DFT results

Ag1 Au3 Zr2 (P4/mmm, tetragonal) was studied in PBEsol (remark: doubtful: the cell is unstable against strain in DFT), where its elastic constant C11 equals 124.6 GPa, its elastic constant C12 equals 145.8 GPa, its elastic constant C13 equals 154.0 GPa, its elastic constant C33 equals 143.3 GPa and its elastic constant C44 equals 63.31 GPa.

Within HSE12s, As4 Mo1 Ta1 W2 (Amm2, orthorhombic) is found to have a calculated band gap of 0.00 eV.